Computed values

## rhombohedral Ga₂CaN₂ (R3̄m, no. 166), temperature: 300
Boltzmann equation in PBEsol results
average lattice thermal conductivity at 300 K from the Boltzmann transport equation (PBEsol): 21.25 W/(m K)
lattice thermal conductivity along the least conductive direction at 300 K (BTE, PBEsol): 19.14 W/(m K)
κ_L,max/κ_L,min at 300 K from the PBEsol phonon BTE: 1.17
average fractional linewidth Γ/ω at T = 300 K from the phonon BTE with PBEsol force constants: 1.26 %
relative contribution of phonon coherences to the lattice thermal conductivity at 300 K (BTE, PBEsol): 0.81 %

## tetragonal Ga₂ZnGeN₄ (I4̄2m, no. 121), temperature: 300
Boltzmann equation in PBEsol results
average lattice thermal conductivity at 300 K from the Boltzmann transport equation (PBEsol): 88.27 W/(m K)
lattice thermal conductivity along the least conductive direction at 300 K (BTE, PBEsol): 87.12 W/(m K)
κ_L,max/κ_L,min at 300 K from the PBEsol phonon BTE: 1.04
average fractional linewidth Γ/ω at T = 300 K from the phonon BTE with PBEsol force constants: 0.38 %
relative contribution of phonon coherences to the lattice thermal conductivity at 300 K (BTE, PBEsol): 0.26 %

## monoclinic HfEr₂S₅ (C2/m, no. 12), temperature: 300
Boltzmann equation in PBEsol results
average lattice thermal conductivity at 300 K from the Boltzmann transport equation (PBEsol): 4.99 W/(m K)
lattice thermal conductivity along the least conductive direction at 300 K (BTE, PBEsol): 1.84 W/(m K)
κ_L,max/κ_L,min at 300 K from the PBEsol phonon BTE: 3.92
average fractional linewidth Γ/ω at T = 300 K from the phonon BTE with PBEsol force constants: 2.20 %
relative contribution of phonon coherences to the lattice thermal conductivity at 300 K (BTE, PBEsol): 3.00 %

## tetragonal ordered Hg₀.₅Zn₀.₅Te (I4̄2d, no. 122), temperature: 300
Boltzmann equation in PBEsol results
average lattice thermal conductivity at 300 K from the Boltzmann transport equation (PBEsol): 1.62 W/(m K)
lattice thermal conductivity along the least conductive direction at 300 K (BTE, PBEsol): 1.58 W/(m K)
κ_L,max/κ_L,min at 300 K from the PBEsol phonon BTE: 1.08
average fractional linewidth Γ/ω at T = 300 K from the phonon BTE with PBEsol force constants: 3.10 %
relative contribution of phonon coherences to the lattice thermal conductivity at 300 K (BTE, PBEsol): 5.00 %

## orthorhombic IrTcSi₃ (Pbcn, no. 60), temperature: 300
Boltzmann equation in PBEsol results
average lattice thermal conductivity at 300 K from the Boltzmann transport equation (PBEsol): 3.36 W/(m K)
average fractional linewidth Γ/ω at T = 300 K from the phonon BTE with PBEsol force constants: 2.00 %
relative contribution of phonon coherences to the lattice thermal conductivity at 300 K (BTE, PBEsol): 13.00 %

## zinc-blende ZnS (F-43m), temperature: 300
Boltzmann equation in PBEsol results
average lattice thermal conductivity at 300 K from the Boltzmann transport equation (PBEsol): 40.98 W/(m K)
lattice thermal conductivity along the least conductive direction at 300 K (BTE, PBEsol): 40.98 W/(m K)
κ_L,max/κ_L,min at 300 K from the PBEsol phonon BTE: 1.00
average fractional linewidth Γ/ω at T = 300 K from the phonon BTE with PBEsol force constants: 1.53 %
relative contribution of phonon coherences to the lattice thermal conductivity at 300 K (BTE, PBEsol): 1.16 %
measured: thermal conductivity 26.4 W/(m K) (zincblende, 273 K, mineral)

## orthorhombic InK₂RbAs₂ (Ibam, no. 72), temperature: 300
Boltzmann equation in PBEsol results
average lattice thermal conductivity at 300 K from the Boltzmann transport equation (PBEsol): 0.50 W/(m K)
lattice thermal conductivity along the least conductive direction at 300 K (BTE, PBEsol): 0.46 W/(m K)
κ_L,max/κ_L,min at 300 K from the PBEsol phonon BTE: 1.17
average fractional linewidth Γ/ω at T = 300 K from the phonon BTE with PBEsol force constants: 6.50 %
relative contribution of phonon coherences to the lattice thermal conductivity at 300 K (BTE, PBEsol): 30.00 %

## rock salt MgO, temperature: 300, grain: 20
Boltzmann equation in PBEsol results
average lattice thermal conductivity at 300 K from the Boltzmann transport equation (PBEsol): 53.67 W/(m K)
lattice thermal conductivity along the least conductive direction at 300 K (BTE, PBEsol): 53.67 W/(m K)
κ_L,max/κ_L,min at 300 K from the PBEsol phonon BTE: 1.00
average fractional linewidth Γ/ω at T = 300 K from the phonon BTE with PBEsol force constants: 0.77 %
relative contribution of phonon coherences to the lattice thermal conductivity at 300 K (BTE, PBEsol): 0.41 %
mean phonon thermal conductivity κ_ph at 300 K and 20 nm grain size from the Boltzmann transport equation with PBEsol force constants: 19.27 W/(m K)
measured: thermal conductivity 34.3 W/(m K) (ceramic, 293 K, 3-7% porosity)

## orthorhombic PdNiCs₄SbP₃ (Amm2, no. 38), temperature: 300
Boltzmann equation in PBEsol results
average lattice thermal conductivity at 300 K from the Boltzmann transport equation (PBEsol): 0.25 W/(m K)
lattice thermal conductivity along the least conductive direction at 300 K (BTE, PBEsol): 0.17 W/(m K)
κ_L,max/κ_L,min at 300 K from the PBEsol phonon BTE: 1.72
average fractional linewidth Γ/ω at T = 300 K from the phonon BTE with PBEsol force constants: 7.20 %
relative contribution of phonon coherences to the lattice thermal conductivity at 300 K (BTE, PBEsol): 51.34 %

## tetragonal PbTeO₃ (P4₁, no. 76), temperature: 300
Boltzmann equation in PBEsol results
average lattice thermal conductivity at 300 K from the Boltzmann transport equation (PBEsol): 0.83 W/(m K)
lattice thermal conductivity along the least conductive direction at 300 K (BTE, PBEsol): 0.81 W/(m K)
κ_L,max/κ_L,min at 300 K from the PBEsol phonon BTE: 1.08
average fractional linewidth Γ/ω at T = 300 K from the phonon BTE with PBEsol force constants: 6.18 %
relative contribution of phonon coherences to the lattice thermal conductivity at 300 K (BTE, PBEsol): 34.41 %

## orthorhombic ZnGeN₂ (Pmc2₁, no. 26), temperature: 300, grain: 20
Boltzmann equation in PBEsol results
average lattice thermal conductivity at 300 K from the Boltzmann transport equation (PBEsol): 72.86 W/(m K)
lattice thermal conductivity along the least conductive direction at 300 K (BTE, PBEsol): 60.92 W/(m K)
κ_L,max/κ_L,min at 300 K from the PBEsol phonon BTE: 1.37
average fractional linewidth Γ/ω at T = 300 K from the phonon BTE with PBEsol force constants: 0.57 %
relative contribution of phonon coherences to the lattice thermal conductivity at 300 K (BTE, PBEsol): 0.18 %
mean phonon thermal conductivity κ_ph at 300 K and 20 nm grain size from the Boltzmann transport equation with PBEsol force constants: 9.40 W/(m K)

## cubic Pd₆CeO₈ (Fm3̄m, no. 225), temperature: 300
Boltzmann equation in PBEsol results
average lattice thermal conductivity at 300 K from the Boltzmann transport equation (PBEsol): 31.84 W/(m K)
lattice thermal conductivity along the least conductive direction at 300 K (BTE, PBEsol): 31.84 W/(m K)
κ_L,max/κ_L,min at 300 K from the PBEsol phonon BTE: 1.00
average fractional linewidth Γ/ω at T = 300 K from the phonon BTE with PBEsol force constants: 0.26 %
relative contribution of phonon coherences to the lattice thermal conductivity at 300 K (BTE, PBEsol): 0.81 %

## Al2WO6 (P-31m), temperature: 300, grain: 20
Boltzmann equation in PBEsol results
average lattice thermal conductivity at 300 K from the Boltzmann transport equation (PBEsol): 22.81 W/(m K)
lattice thermal conductivity along the least conductive direction at 300 K (BTE, PBEsol): 21.49 W/(m K)
κ_L,max/κ_L,min at 300 K from the PBEsol phonon BTE: 1.18
average fractional linewidth Γ/ω at T = 300 K from the phonon BTE with PBEsol force constants: 0.86 %
relative contribution of phonon coherences to the lattice thermal conductivity at 300 K (BTE, PBEsol): 1.67 %
mean phonon thermal conductivity κ_ph at 300 K and 20 nm grain size from the Boltzmann transport equation with PBEsol force constants: 7.67 W/(m K)